First-principles data

With PBEsol, we obtain for monoclinic Ga<sub>3</sub>Al<sub>3</sub>As<sub>2</sub>Sb<sub>4</sub> in Cm, no. 8 (-1.6% (100) biaxial strain) (remark: doubtful: the gap is so narrow that the bands may be inverted) a mean electron mass of 0.12 electron masses.

Calculations on monoclinic MnAsTe<sub>3</sub> in C2/m, no. 12 with LDA yield a density of states within about 0.2 eV of the Fermi level of 0.507 states/eV per atom and a largest spin moment on one atom of 3.096 μB.

With PBE, we obtain for Al3NPAs in P3m1 (-1.5% uniaxial strain along [0001]) an energy relative to the unstrained cell of 1.773 meV/atom and a uniaxial stress, positive in tension of -2.265 GPa.

Calculations on IrPdNi2Si2Ge2 in Pm (+1.5% biaxial strain in the (001) plane) with r2SCAN yield a volume of 14.2 Å³ per atom.